## wurtzite AlN with Lu on 8.33% of the cation sites, (0001) film at +1% biaxial strain, one quasi-random Al44Lu4N48 cell, single domain
LDA results
remark: not checked against measurements
33 component of the piezoelectric stress tensor e: 2.09 C m⁻²
31 component of the piezoelectric stress tensor e: -0.67 C m⁻²
15 component of the piezoelectric stress tensor e: -0.28 C m⁻²
thin-film piezoelectric stress constant e31,f (clamped): -1.54 C m⁻²

## B and La co-doped wurtzite AlN (8.33% and 8.33% of cation sites, respectively), stress-free, one quasi-random Al40B4La4N48 cell, single domain
r2SCAN+rVV10 results
remark: not checked against measurements
33 component of the piezoelectric stress tensor e: 1.68 C m⁻²
31 component of the piezoelectric stress tensor e: -0.48 C m⁻²
15 component of the piezoelectric stress tensor e: -0.45 C m⁻²
thin-film piezoelectric stress constant e31,f (clamped): -1.09 C m⁻²

## Mg and Hf co-doped wurtzite GaN (8.33% and 8.33% of cation sites, respectively), stress-free, one quasi-random Ga40Mg4Hf4N48 cell, single domain
r2SCAN+rVV10 results
remark: not checked against measurements
33 component of the piezoelectric stress tensor e: 1.25 C m⁻²
31 component of the piezoelectric stress tensor e: -0.50 C m⁻²
15 component of the piezoelectric stress tensor e: -0.30 C m⁻²
thin-film piezoelectric stress constant e31,f (clamped): -0.91 C m⁻²

## Sc-doped wurtzite GaN with Sc on 8.33% of cation sites, (0001) film at -1% biaxial strain, one quasi-random Ga44Sc4N48 cell, single domain
PBEsol results
remark: not checked against measurements
33 component of the piezoelectric stress tensor e: 0.78 C m⁻²
31 component of the piezoelectric stress tensor e: -0.54 C m⁻²
15 component of the piezoelectric stress tensor e: -0.34 C m⁻²
thin-film piezoelectric stress constant e31,f (clamped): -0.77 C m⁻²

## Lu-doped wurtzite Ga0.75Sc0.25N with Lu on 16.7% of cation sites, stress-free, one quasi-random Ga28Sc12Lu8N48 cell, single domain
r2SCAN results
remark: not checked against measurements
33 component of the piezoelectric stress tensor e: 2.16 C m⁻²
31 component of the piezoelectric stress tensor e: -0.56 C m⁻²
15 component of the piezoelectric stress tensor e: -0.22 C m⁻²
thin-film piezoelectric stress constant e31,f (clamped): -1.96 C m⁻²

## In-doped wurtzite GaN with In on 33.3% of cation sites, stress-free, one quasi-random Ga32In16N48 cell, single domain
PBEsol results
remark: not checked against measurements
33 component of the piezoelectric stress tensor e: 0.92 C m⁻²
31 component of the piezoelectric stress tensor e: -0.49 C m⁻²
15 component of the piezoelectric stress tensor e: -0.34 C m⁻²
thin-film piezoelectric stress constant e31,f (clamped): -0.77 C m⁻²

## B-doped wurtzite GaN with B on 16.7% of cation sites, (0001) film at -2% biaxial strain, one quasi-random Ga40B8N48 cell, single domain
PBEsol results
remark: not checked against measurements
33 component of the piezoelectric stress tensor e: -0.16 C m⁻²
31 component of the piezoelectric stress tensor e: -0.63 C m⁻²
15 component of the piezoelectric stress tensor e: -0.37 C m⁻²
thin-film piezoelectric stress constant e31,f (clamped): -0.59 C m⁻²

## B-doped wurtzite Ga0.75Sc0.25N with B on 12.5% of cation sites, stress-free, one quasi-random Ga30Sc12B6N48 cell, single domain
r2SCAN+rVV10 results
remark: not checked against measurements
33 component of the piezoelectric stress tensor e: 2.12 C m⁻²
31 component of the piezoelectric stress tensor e: -0.48 C m⁻²
15 component of the piezoelectric stress tensor e: -0.19 C m⁻²
thin-film piezoelectric stress constant e31,f (clamped): -1.51 C m⁻²

## Li and Y co-doped wurtzite ZnO (16.7% and 16.7% of cation sites, respectively), stress-free, one quasi-random Zn32Li8Y8O48 cell, single domain
r2SCAN results
remark: not checked against measurements
33 component of the piezoelectric stress tensor e: 1.60 C m⁻²
31 component of the piezoelectric stress tensor e: -0.50 C m⁻²
15 component of the piezoelectric stress tensor e: -0.39 C m⁻²
thin-film piezoelectric stress constant e31,f (clamped): -1.40 C m⁻²

## polar orthorhombic (Pca21) HfO2 with Ca on 3.12% of the cation sites and compensating vacancies on 1.56% of the O sites, (111) film at +1% biaxial strain, one quasi-random Hf31CaO63 cell, single domain, axis 1 the long one and 3 along the polarization as counted from fluorite
r2SCAN results
remark: not checked against measurements
33 component of the piezoelectric stress tensor e: -1.15 C m⁻²
31 component of the piezoelectric stress tensor e: -2.01 C m⁻²
32 component of the piezoelectric stress tensor e: -1.50 C m⁻²
15 component of the piezoelectric stress tensor e: -0.36 C m⁻²
24 component of the piezoelectric stress tensor e: 0.55 C m⁻²

## polar orthorhombic (Pca21) ZrO2 with Si on 6.25% of the cation sites, (001) film at -3% biaxial strain, one quasi-random Zr30Si2O64 cell, single domain, axis 1 the long one and 3 along the polarization as counted from fluorite
r2SCAN+rVV10 results
remark: not checked against measurements; functionals disagree widely
33 component of the piezoelectric stress tensor e: 0.01 C m⁻²

## vacancy-compensated Be-doped wurtzite GaN (Be on 6.25% of cation sites, vacancies on 2.08% of N sites), stress-free, one quasi-random Ga45Be3N47 cell, single domain
r2SCAN+rVV10 results
remark: not checked against measurements
33 component of the piezoelectric stress tensor e: 0.79 C m⁻²
31 component of the piezoelectric stress tensor e: -0.40 C m⁻²
15 component of the piezoelectric stress tensor e: -0.28 C m⁻²
thin-film piezoelectric stress constant e31,f (clamped): -0.59 C m⁻²

## Li and Si co-doped wurtzite GaN (4.17% and 8.33% of cation sites, respectively), stress-free, one quasi-random Ga42Si4Li2N48 cell, single domain
HSE06 results
remark: not checked against measurements
33 component of the piezoelectric stress tensor e: 0.79 C m⁻²
31 component of the piezoelectric stress tensor e: -0.40 C m⁻²
15 component of the piezoelectric stress tensor e: -0.28 C m⁻²
thin-film piezoelectric stress constant e31,f (clamped): -0.59 C m⁻²

## polar orthorhombic (Pca21) HfO2 with Cd on 6.25% of the cation sites and compensating vacancies on 3.12% of the O sites, stress-free, one quasi-random Hf30Cd2O62 cell, single domain, axis 1 the long one and 3 along the polarization as counted from fluorite
PBEsol results
remark: not checked against measurements
33 component of the piezoelectric stress tensor e: -1.07 C m⁻²
31 component of the piezoelectric stress tensor e: -1.18 C m⁻²
32 component of the piezoelectric stress tensor e: -1.31 C m⁻²
15 component of the piezoelectric stress tensor e: -0.13 C m⁻²
24 component of the piezoelectric stress tensor e: 0.54 C m⁻²

## Ga-substituted polar orthorhombic Hf0.5Zr0.5O2 with Ga on 12.5% of cation sites and 3.12% of the O sites vacant to compensate it, (001) film at 0% biaxial strain, one quasi-random Hf14Zr14Ga4O62 cell, single domain, axis 1 the long one and 3 along the polarization as counted from fluorite
r2SCAN results
remark: not checked against measurements; the polar phase is strongly distorted
33 component of the piezoelectric stress tensor e: -1.24 C m⁻²
31 component of the piezoelectric stress tensor e: -1.59 C m⁻²
32 component of the piezoelectric stress tensor e: -1.47 C m⁻²
15 component of the piezoelectric stress tensor e: -0.20 C m⁻²
24 component of the piezoelectric stress tensor e: 0.54 C m⁻²

## HfO2:(Ca,Mo) in the polar Pca2₁ phase, on 6.25% and 6.25% of cation sites respectively, stress-free, one quasi-random Hf28Ca2Mo2O64 cell, single domain, axis 1 the long one and 3 along the polarization as counted from fluorite
HSE06 results
remark: not checked against measurements
33 component of the piezoelectric stress tensor e: -1.75 C m⁻²
31 component of the piezoelectric stress tensor e: -3.17 C m⁻²
32 component of the piezoelectric stress tensor e: -1.97 C m⁻²
15 component of the piezoelectric stress tensor e: -0.46 C m⁻²
24 component of the piezoelectric stress tensor e: 0.57 C m⁻²

## Ca and Ta co-doped wurtzite GaN (33.3% and 16.7% of cation sites, respectively), stress-free, one quasi-random Ga24Ca16Ta8N48 cell, single domain
r2SCAN results
remark: not checked against measurements; functionals disagree widely
33 component of the piezoelectric stress tensor e: 0.75 C m⁻²

## Ni-substituted polar orthorhombic Hf0.5Zr0.5O2 with Ni on 9.38% of cation sites and 4.69% of the O sites vacant to compensate it, stress-free, one quasi-random Zr15Hf14Ni3O61 cell, single domain, axis 1 the long one and 3 along the polarization as counted from fluorite
r2SCAN results
remark: not checked against measurements
33 component of the piezoelectric stress tensor e: -0.83 C m⁻²
31 component of the piezoelectric stress tensor e: -0.52 C m⁻²
32 component of the piezoelectric stress tensor e: -0.82 C m⁻²
15 component of the piezoelectric stress tensor e: 0.02 C m⁻²
24 component of the piezoelectric stress tensor e: 0.93 C m⁻²

## Ca and Si co-doped wurtzite AlN (8.33% and 8.33% of cation sites, respectively), stress-free, one quasi-random Al40Ca4Si4N48 cell, single domain
PBEsol results
remark: not checked against measurements
33 component of the piezoelectric stress tensor e: 1.59 C m⁻²
31 component of the piezoelectric stress tensor e: -0.56 C m⁻²
15 component of the piezoelectric stress tensor e: -0.39 C m⁻²
thin-film piezoelectric stress constant e31,f (clamped): -1.13 C m⁻²

## wurtzite AlN with Zn on 4.17% of the cation sites and Hf on 4.17% of the cation sites, stress-free, one quasi-random Al44Zn2Hf2N48 cell, single domain
r2SCAN+rVV10 results
remark: not checked against measurements
33 component of the piezoelectric stress tensor e: 1.63 C m⁻²
31 component of the piezoelectric stress tensor e: -0.61 C m⁻²
15 component of the piezoelectric stress tensor e: -0.31 C m⁻²
thin-film piezoelectric stress constant e31,f (clamped): -1.14 C m⁻²

## Mg-doped wurtzite ZnO with Mg on 33.3% of cation sites, (0001) film at +1% biaxial strain, one quasi-random Zn32Mg16O48 cell, single domain
PBEsol results
remark: not checked against measurements
33 component of the piezoelectric stress tensor e: 1.56 C m⁻²
31 component of the piezoelectric stress tensor e: -0.58 C m⁻²
15 component of the piezoelectric stress tensor e: -0.42 C m⁻²
thin-film piezoelectric stress constant e31,f (clamped): -1.52 C m⁻²

## AlN (wurtzite), B content 8.33% of all cation sites, adjacent basal planes filled in turn by B, stress-free, Al44B4N48 cell, single domain
HSE06 results
remark: not checked against measurements
33 component of the piezoelectric stress tensor e: 1.55 C m⁻²
31 component of the piezoelectric stress tensor e: -0.55 C m⁻²
15 component of the piezoelectric stress tensor e: -0.27 C m⁻²
thin-film piezoelectric stress constant e31,f (clamped): -1.00 C m⁻²

## Li and Ta co-doped wurtzite GaN (8.33% and 8.33% of cation sites, respectively), stress-free, one quasi-random Ga40Li4Ta4N48 cell, single domain
r2SCAN results
remark: not checked against measurements
33 component of the piezoelectric stress tensor e: 0.75 C m⁻²
31 component of the piezoelectric stress tensor e: -0.41 C m⁻²
15 component of the piezoelectric stress tensor e: -0.20 C m⁻²
thin-film piezoelectric stress constant e31,f (clamped): -0.65 C m⁻²

## Gd-substituted polar orthorhombic ZrO2 with Gd on 6.25% of cation sites and 1.56% of the O sites vacant to compensate it, (001) film at -1% biaxial strain, one quasi-random Zr30Gd2O63 cell, single domain, axis 1 the long one and 3 along the polarization as counted from fluorite
r2SCAN results
remark: not checked against measurements; functionals disagree widely
33 component of the piezoelectric stress tensor e: -0.62 C m⁻²